Computed values

Calculations on CrNi2S4 (I-42m, no. 121) with HSE12 yield a calculated band-gap energy of 0.00 eV.

Calculations on CuBiW2O8 (P1) with HSE06 yield a lowest zone-centre optic mode frequency (negative when imaginary) of 44.40 cm^-1.

With r²SCAN, we obtain for Ir4Ni (R-3m, no. 166) (under biaxial strain of -3% in the (0001) plane) a lattice parameter along the a axis of 2.618 Å, a c of 32.87 Å, a crystallographic density D_x of 21.13 g/cc, an average nearest-neighbor distance of 2.590 Å, a minimum first-shell distance around Ir of 2.571 Å and a distance from iridium to the furthest atom in its first coordination sphere of 2.728 Å.

With r²SCAN, we obtain for AlB2N3 (Cmc21) (+1% biaxial strain in the (001) plane) a lattice parameter along the a axis of 2.751 Å, a b-axis lattice constant of 14.76 Å, a c of 4.338 Å, a crystallographic density D_x of 3.419 g/cc, an average nearest-neighbor distance of 1.617 Å and a minimum first-shell distance around B of 1.573 Å.

With PET-OMat-S (machine-learned potential), we obtain for CuPtSrZn (R3m, no. 160) (uniaxially strained by +0.8% along [1-100]) an elastic strain energy of 0.384 meV/atom and a uniaxial normal stress (compression negative) of 0.700 GPa.

In the lab, HfO2 (P21/c) shows a band gap of 5.7 eV (monoclinic). Calculations on monoclinic HfO2 (P21/c, no. 14) with DD-r2SCANH yield a calculated band-gap energy of 6.47 eV.

With SG4, we obtain for AsCsMg4P2 (P4/mmm, no. 123) a formation energy from the elements of -0.60 eV/atom.

Calculations on ordered Ge0.5Si0.5C (P-6m2, no. 187) with r2SCAN+D3(BJ) (remark: without LO-TO splitting) yield an ω_max(Γ) of 939 cm^-1.

With DD-PBE0, we obtain for MgBeSi2P4 (I-4) a calculated band-gap energy of 1.93 eV.

With r²SCAN, we obtain for CaCuIn5 (P4/mmm, no. 123) an electronic DOS in a window of about ±0.2 eV centered on the Fermi energy of 0.390 states/eV per atom.

Calculations on Br3ClIn2Pd (Amm2, no. 38) with vdW-DF3-opt1 yield a V/N of 31.1 Å³/atom.

With HSE06, we obtain for Co2NiSn2 (P-6m2, no. 187) (remark: not the ground state) a net spin moment of 0.75 Bohr magnetons per atom.